Computed values

A neutral Ag monovacancy (V$_{Ag}$) in AgS$_4$ScSn (space group Imma, orthorhombic) (28-atom supercell, referenced to the pure elements) was studied in MACE-MPA-0 (machine-learned potential), where its defect formation energy equals 1.0 eV.